Calculated properties

| Formula | Functional | Remark | lg(k_des/s⁻¹) at T = 200 °C | lg(k_des/s⁻¹) at T = 300 °C | lg(k_des/s⁻¹) at T = 400 °C |
|---|---|---|---|---|---|
| MoCl5 adsorbed on Mo(321) | detailed balance with unit sticking on r2SCAN+rVV10//rev-vdW-DF2 | the same calculation in rev-vdW-DF2 missed its lab check on binding energies; some starts fell apart, so it may be short-lived | -62.2 | -48.2 | -38.4 |
| atomic Br adsorbed on Mo/Si-terminated tetragonal MoSi2(110) | detailed balance with unit sticking on optB88-vdW//rev-vdW-DF2 | the same calculation in rev-vdW-DF2 missed its lab check on binding energies | -21.0 | -14.9 | -10.7 |
| CH3CH2OH adsorbate on Ru(0001) | detailed balance with unit sticking on rev-vdW-DF2 | this method missed its lab check on binding energies | 8.0 | 9.4 | 10.3 |
| AlCl adsorbate on Rh(211) | detailed balance with unit sticking on RPBE//rev-vdW-DF2 | the same calculation in rev-vdW-DF2 missed its lab check on binding energies | -20.7 | -14.4 | -9.9 |